The reaction [C6H6N]* + MoF6 → F* + [C6H6N]MoF5* at a full inhibitor layer of aniline (bound by aniline → C6H6N* + ½ H2; 2.6 per nm²) on bare Mo(110) (1.54 nm² cell, gas at 10 Pa) was studied in transition-state theory on optB88-vdW//r2SCAN+rVV10 (remark: not checked against measurements; each molecule is taken to wait as the bound ion; the adsorbed precursor is ionized, so this holds only at about one per cell; the product can fall back, so it assumes a further step that takes 1 s; with estimated vibrations), where its base-10 logarithm of the per-site net rate in s⁻¹ at 250 °C, assuming no competing reactions equals -4.7, its base-10 logarithm of the per-site net rate in s⁻¹ at 400 °C, assuming no competing reactions equals -3.9 and its base-10 logarithm of the per-site net rate in s⁻¹ at 550 °C, assuming no competing reactions equals -3.7.

The reaction C6H18NSi2* + H2 → SiMe3(NHSiMe3) + H* at a full inhibitor layer of hexamethyldisilazane (bound by SiMe3(NHSiMe3) → Si2C6H18N* + ½ H2; 1.9 per nm²) on clean ruthenium (0001) surface (1.57 nm² cell) was studied in r2SCAN+rVV10, where its d$_{TS}$(H–C) of the bond formed in the reaction equals 1.36 Å, its transition-state distance of the cleaved H-H bond equals 2.48 Å, its C-Ru interatomic distance at the TS geometry (min. of 3 bonds broken in the reaction) equals 2.25 Å, its longest carbon–ruthenium distance in the transition state among the 3 such bonds broken in the reaction equals 2.60 Å, its lower bound on the imaginary frequency of the transition state equals 765 1/cm and its zero-point correction to the TS energy referenced to the separated reactants equals 0.06 eV.

The reaction [C11H26NSi]* + Hf(NMe2)4 → NMe2* + [C11H26NSi]Hf(NMe2)3* (Hf(NMe2)4 = tetrakis(dimethylamido)hafnium) at a full inhibitor layer of (dimethylamino)dimethyl(octyl)silane (bound by SiMe2(nOct)(NMe2) → SiC11H26N* + CH3*; 1.3 per nm²) on bare W(110) (1.48 nm² cell, gas at 10 Pa) was studied in transition-state theory on r2SCAN+rVV10 (remark: not checked against measurements; from a constrained structure, not a true saddle; with estimated vibrations), where its log10 of the prefactor of the reaction from the adsorbed state in s⁻¹ at 250 °C equals 8.5 and its log10 of the forward rate constant from the adsorbed state (s⁻¹) at 250 °C equals -15.8.

Within transition-state theory on ωB97M-V//r2SCAN+rVV10, tricarbonyl(trimethylenemethane)ruthenium adsorbed on a full inhibitor layer of butanethiol (bound by BuSH → C4H9S* + H*; 0.8 per nm²) on clean a-HfO$_2$ surface (1.19 nm² cell, gas at 10 Pa) (remark: not checked against measurements; one patch of a glass that a learned potential made; with estimated vibrations) is found to have a log10 of the equilibrium fractional coverage by the intact molecule at 250 °C, ignoring reactions of -1.8.

Within rev-vdW-DF2//r2SCAN+rVV10, MoO2Cl2 adsorbed on a full inhibitor layer of octylphosphonic acid (bound by OctPO3H2 + NH2* → PC8H18O3* + NH3; 4.3 per nm²), less one molecule per cell, on amorphous Si3N4 with 4.3 NH2 and 4.3 NH per nm² (1.16 nm² cell) (remark: not checked against measurements; one patch of a glass that a learned potential made; the reference layer relaxed to a lower form; the slab has a lower form) is found to have a molecular adsorption energy, E(surface + molecule) − E(surface) − E(molecule) of -0.44 eV.

The reaction MoCl5 → MoCl4* + Cl* at a full inhibitor layer of ethanol (bound by EtOH + OH* → C2H5O* + H2O; 3.4 per nm²), less one molecule per cell, on amorphous WO$_3$ with 4.1 OH/nm² (model of the native oxide on W) (1.46 nm² cell, gas at 10 Pa) was studied in transition-state theory on HSE06-D3(BJ)//r2SCAN+rVV10 (remark: not checked against measurements; a lower path may exist; one patch of a glass that a learned potential made; the product can fall back, so it assumes a further step that takes 1 s; the top may be a constrained point on the way into the layer; with estimated vibrations), where its base-10 logarithm of the per-site net rate in s⁻¹ at 250 °C, assuming no competing reactions equals -1.4, its base-10 logarithm of the per-site net rate in s⁻¹ at 400 °C, assuming no competing reactions equals -4.1 and its base-10 logarithm of the per-site net rate in s⁻¹ at 550 °C, assuming no competing reactions equals -5.8.

The initial uptake of tetrakis(dimethylamido)hafnium with no inhibitor on bare Ir(111) versus amorphous HfO2 with 6.7 OH per nm² (precursor at 10 Pa) was studied in transition-state theory on optB88-vdW//r2SCAN+rVV10 (no better than guessing on published processes) (remark: r2SCAN+rVV10 missed its lab check on sticking probabilities; first steps on ideal surfaces, not a film's selectivity; one patch of a glass that a learned potential made; this approach missed its lab check on selectivity; uptake on Ir(111) may be too high), where its log10 of the Ir(111)/HfO$_2$ uptake rate ratio at 150 °C equals 0.0, its log10 of the Ir(111)/HfO$_2$ uptake rate ratio at 250 °C equals 0.0 and its log10 of the Ir(111)/HfO$_2$ uptake rate ratio at 350 °C equals 0.0.

Within transition-state theory on optB88-vdW//r2SCAN+rVV10, the reaction Mo(cht)(CO)3 → C10H7MoO3* + H* (by C-H scission, on the surface's metal atoms; Mo(cht)(CO)3 = tricarbonyl(cycloheptatriene)molybdenum) on bare cubic TaN(100), distorted (1.54 nm² cell, gas at 10 Pa) (remark: r2SCAN+rVV10 missed its lab check on sticking probabilities; a structure isn't fully relaxed; assumes that the H is carried off; its electronic state is in doubt; the adsorbed molecule has a nearly broken bond; the ideal slab's distortion is peculiar to this cell) is found to have a base-10 logarithm of the per-site net rate in s⁻¹ at 150 °C, assuming no competing reactions of 3.1, a base-10 logarithm of the per-site net rate in s⁻¹ at 250 °C, assuming no competing reactions of 4.1, a base-10 logarithm of the per-site net rate in s⁻¹ at 350 °C, assuming no competing reactions of 4.1 and a base-10 logarithm of the per-site net rate in s⁻¹ at 450 °C, assuming no competing reactions of 4.1.

The reaction O-H* + InCp → O-In* + CpH (InCp = (cyclopentadienyl)indium) at a full inhibitor layer of aniline (bound by aniline + OH* → C6H6N* + H2O; 4.5 per nm²) on amorphous Al2O3 with 7.2 OH per nm² (1.11 nm² cell, gas at 10 Pa) was studied in transition-state theory on rev-vdW-DF2//r2SCAN+rVV10 (remark: not checked against measurements; one patch of a glass that a learned potential made; the slab has a lower form; with estimated vibrations), where its Arrhenius activation energy of the surface reaction starting from the adsorbed state at 250 °C equals 2.01 eV, its log10 of the forward rate constant from the adsorbed state (s⁻¹) at 250 °C equals -6.8, its decadic logarithm of the reverse reaction rate constant, k in s⁻¹, at 250 °C equals -2.3 and its log10 γ (γ = reaction probability per collision) at 250 °C equals -21.2.

Within transition-state theory on ωB97M-V//r2SCAN+rVV10, the reaction [C8H17O3P]H* + Hf(NMe2)4 → [C8H17O3P]Hf(NMe2)3* + HNMe2 (Hf(NMe2)4 = tetrakis(dimethylamido)hafnium) at a full inhibitor layer of octylphosphonic acid (bound by OctPO3H2 + OH* → PC8H18O3* + H2O; 4.1 per nm²) on amorphous SiO2 with 4.1 OH per nm² (1.45 nm² cell, gas at 10 Pa) (remark: not checked against measurements; one patch of a glass that a learned potential made; the slab has a lower form; with estimated vibrations) is found to have an Arrhenius activation energy of the surface reaction starting from the adsorbed state at 250 °C of 1.55 eV, a log10 of the forward rate constant from the adsorbed state (s⁻¹) at 250 °C of -5.0 and a log10 γ (γ = reaction probability per collision) at 250 °C of -16.0.

The reaction Ru(EtCp)2 → Ru(EtCp)* + EtCp* (Ru(EtCp)2 = bis(ethylcyclopentadienyl)ruthenium) at a full inhibitor layer of butanethiol (bound by BuSH → C4H9S* + H*; 4.4 per nm²) on NiSi(010) (bare, space group Pnma, shortest axis b) (1.13 nm² cell, gas at 10 Pa) was studied in transition-state theory on rev-vdW-DF2//r2SCAN+rVV10 (remark: not checked against measurements; a structure isn't fully relaxed; a surface atom is drawn up, over an unknown barrier; from a constrained structure, not a true saddle; other bonds change too; the inhibitors move aside, over an unknown barrier; the slab has a lower form; with estimated vibrations), where its log10 of the forward rate constant from the adsorbed state (s⁻¹) at 250 °C equals -48.2.

Within transition-state theory on HSE06-D3(BJ)//r2SCAN+rVV10, the reaction Co(CO)2(C5H4)* + H2 → Co(CO)(C5H4)(H2)* + CO (with the co-reactant's H-H bond parted) on Cu2O(100) with 5.6 bridging OH per nm² (a model of copper's native oxide), carrying the product of CoCp(CO)2 → C7H4CoO2* + H* (by C-H scission) (1.43 nm² cell, gas at 10 Pa) (remark: not checked against measurements; a higher saddle may lie on the way; a spin crossing wasn't calculated; an approximate top, which may be no true saddle; its electronic state is in doubt; the precursor's own reaction is doubtful; with estimated vibrations) is found to have a base-10 logarithm of the per-site net rate in s⁻¹ at 150 °C, assuming no competing reactions of -14.9, a base-10 logarithm of the per-site net rate in s⁻¹ at 250 °C, assuming no competing reactions of -11.3, a base-10 logarithm of the per-site net rate in s⁻¹ at 350 °C, assuming no competing reactions of -8.9 and a base-10 logarithm of the per-site net rate in s⁻¹ at 450 °C, assuming no competing reactions of -7.1.

The initial uptake of SnCl4 with no inhibitor on Si(100)-(2×1), with one H on each dimer atom versus amorphous SiO2 with 4.1 OH per nm² (precursor at 10 Pa) was studied in transition-state theory on rev-vdW-DF2//r2SCAN+rVV10 (no better than guessing on published processes) (remark: this method missed its lab check on sticking probabilities; first steps on ideal surfaces, not a film's selectivity; one patch of a glass that a learned potential made; the limits are for a further step that takes 1 s or no time; the slab has a lower form; this approach missed its lab check on selectivity; uptake on H-terminated Si is rough; uptake on SiO2 may be too low), where its lower bound of the common logarithm of the H-terminated Si to SiO$_2$ uptake-rate ratio at T = 250 °C equals -5.2.

Within r2SCAN+rVV10, the reaction Si-H* + MoCl5 → Si-Cl* + MoHCl4 on (2×1)-reconstructed Si(100) with each dimer capped by one OH and one H (OH groups all on the same side of the row) (1.18 nm² cell) (remark: not checked against measurements) is found to have a reaction energy with the products still adsorbed, referenced to the separated reactants of -0.79 eV, a ΔE, separated reactants → separated products of -0.19 eV and a ΔE$_{des}$ (gaseous product) of 0.60 eV.

The reaction HfI4 → HfI3* + I* at a full inhibitor layer of acetic acid (bound by AcOH → C2H3O2* + ½ H2; 6.7 per nm²), less one molecule per cell, on clean copper (111) surface (1.48 nm² cell, gas at 10 Pa) was studied in transition-state theory on optB88-vdW//r2SCAN+rVV10 (remark: not checked against measurements; from a constrained structure, not a true saddle; the inhibitors move aside, over an unknown barrier; the top may be a constrained point on the way into the layer; with estimated vibrations), where its log10 of the forward rate constant from the adsorbed state (s⁻¹) at 250 °C equals 5.0, its decadic logarithm of the reverse reaction rate constant, k in s⁻¹, at 250 °C equals -12.1 and its log10 γ (γ = reaction probability per collision) at 250 °C equals -5.8.

The reaction MoOCl3* + H2 → MoHOCl2* + HCl on disordered RuO2 layer on Ru(0001), with 3.8 OH per nm² (a model of ruthenium's native oxide), carrying the product of O-H* + MoOCl4 → O-MoOCl3* + HCl (1.57 nm² cell) was studied in rev-vdW-DF2//r2SCAN+rVV10 (remark: not checked against measurements; its electronic state is in doubt; one patch of a glass that a learned potential made), where its E$_a$ from the adsorbed state equals 1.04 eV, its apparent barrier (transition state vs. separated reactants) equals 0.95 eV, its reaction energy with the products still adsorbed, referenced to the separated reactants equals 0.84 eV, its ΔE, separated reactants → separated products equals 1.04 eV and its ΔE$_{des}$ (gaseous product) equals 0.20 eV.

The reaction O-H* + WCl5 → O-WCl4* + HCl on TiN(111) covered by a complete O layer continuing the N sublattice, with H on one third of the O atoms (0.93 nm² cell, gas at 10 Pa) was studied in transition-state theory on rev-vdW-DF2//r2SCAN+rVV10 (remark: this method missed its lab check on sticking probabilities; a lower path may exist; other bonds change too), where its decadic logarithm of the reverse reaction rate constant, k in s⁻¹, at 250 °C equals 9.9 and its log10 γ (γ = reaction probability per collision) at 250 °C equals -3.9.

Within optB88-vdW//r2SCAN+rVV10, the reaction [C4H9S]* + MoO2Cl2 → Cl* + [C4H9S]MoO2Cl at a full inhibitor layer of butanethiol (bound by BuSH + OH* → C4H9S* + H2O; 5.7 per nm²), less one molecule per cell, on OH-covered wurtzite CoO(0001) (5.7 bridging OH/nm²) as a model for the native oxide on Co (1.40 nm² cell) (remark: not checked against measurements; from a constrained structure, not a true saddle; its electronic state is in doubt; the top may be a constrained point on the way into the layer; this method nearly closes the oxide's gap) is found to have an apparent barrier (transition state vs. separated reactants) of 0.33 eV.

Within rev-vdW-DF2//r2SCAN+rVV10, the reaction MoO2Cl2 → MoOCl2(H)* + O* (in which the surface's Si-Ge bond parts, with what it took from the surface in brackets) at a full inhibitor layer of (dimethylamino)trimethylsilane (bound by SiMe3(NMe2) + H* → SiC3H9* + C2H7N; 3.3 per nm²), less one molecule per cell, on Si$_{0.5}$Ge$_{0.5}$(100) surface in which each Si–Ge dimer has OH on Si and H on Ge, with the OH alternating between the two sides of the row (1.22 nm² cell) (remark: not checked against measurements; a structure isn't fully relaxed; from a constrained structure, not a true saddle; one random arrangement of the alloy) is found to have an apparent barrier (transition state vs. separated reactants) of 0.67 eV, an E$_a$ from the adsorbed state of 1.32 eV and an inhibitor-induced shift in transition-state energy (inhibited minus uninhibited surface, each at its best site) of 0.66 eV.

Within r2SCAN+rVV10, the reaction C2H5O* + H2 → EtOH + H* at a full inhibitor layer of ethanol (bound by EtOH + OH* → C2H5O* + H2O; 3.4 per nm²) on amorphous MoO$_3$, OH coverage 4.1 nm⁻² (native MoOx model) (1.46 nm² cell) (remark: one patch of a glass that a learned potential made) is found to have a final-state (FS) bond length of the new H–Mo bond of 1.97 Å.

The reaction MoF6 → MoF5* + F* on hydroxylated hexagonal La$_2$O$_3$(0001) slab with a surface OH concentration of 10.0 nm⁻² (1.20 nm² cell) was studied in r2SCAN+rVV10 (remark: not checked against measurements; other bonds change too; the slab has a lower form; the surface has many forms, and lower ones may exist), where its reaction energy with the products still adsorbed, referenced to the separated reactants equals -3.30 eV.

Within r2SCAN+rVV10, the reaction MoCl5 → MoCl4* + Cl* at a full inhibitor layer of aniline (bound by aniline → C6H6N* + H*; 3.6 per nm²) on bare CoSi2(111), ending in a Si-Co-Si trilayer (1.10 nm² cell) (remark: not checked against measurements) is found to have a reaction energy with the products still adsorbed, referenced to the separated reactants of -2.08 eV.

A full inhibitor layer of aniline (bound by aniline + OH* → C6H6N* + H2O) on GaN(0001) with every outermost Ga atom capped, 75% by OH and 25% by H$_2$O (1.05 nm² cell, 2.9 molecules per nm²) was studied in ωB97M-V//r2SCAN+rVV10 (remark: r2SCAN+rVV10 missed its lab check on layers' densities and losses; sensitive to the site; some protons have moved; the slab has a lower form; this layer may not form), where its average reaction energy per molecule equals -0.05 eV.

The reaction Ru(EtCp)2 → Ru(EtCp)* + EtCp* (Ru(EtCp)2 = bis(ethylcyclopentadienyl)ruthenium) on pristine (100) surface of TiC (1.21 nm² cell, gas at 10 Pa) was studied in transition-state theory on rev-vdW-DF2//r2SCAN+rVV10 (remark: this method missed its lab check on sticking probabilities; a structure isn't fully relaxed; crowded by its periodic images; with estimated vibrations), where its base-10 logarithm of the per-site net rate in s⁻¹ at 150 °C, assuming no competing reactions equals -16.3, its base-10 logarithm of the per-site net rate in s⁻¹ at 250 °C, assuming no competing reactions equals -13.4, its base-10 logarithm of the per-site net rate in s⁻¹ at 350 °C, assuming no competing reactions equals -11.5 and its base-10 logarithm of the per-site net rate in s⁻¹ at 450 °C, assuming no competing reactions equals -10.2.